Compound & Space group & Functional & Result \\
\hline
MoRu & Pm-3m, #221 & vdW-DF-cx & density of states N(E) averaged over approximately EF ± 0.2 eV 2.191 states/eV per atom; Fermi-surface average of vF 3.273 10⁵ m/s; maximum spin magnetic moment on a single atom 0.000 Bohr magnetons \\
RuSe2 (ruthenium diselenide) & P6_3/mmc, #194 & r2SCAN+D3(BJ)-ATM & density of states N(E) averaged over approximately EF ± 0.2 eV 0.851 states/eV per atom; VRH shear modulus G 19.87 GPa; VRH-averaged elastic modulus E 52.60 GPa; ΔE relative to the pyrite structure 373.2 meV per atom; VRH Poisson's ratio 0.324 \\